Compound & Case & Functional & Remark & Shortest bond length W-W [Å] & Longest bond length W-W [Å] & Bond length W-N (to the adsorbate) [Å] \\
\hline
clean (110) surface of tungsten & surface W atom (bonded to 10 W, and to N of the adsorbate; 0.1 Å above the adsorbate-free surface's top heavy atom) beside intact adsorbed SiMe3(NHSiMe3), coverage = 0.88/nm2 & r2SCAN+rVV10 & at best metastable, as a reacted form is lower & 2.75 & 3.20 & 2.56 \\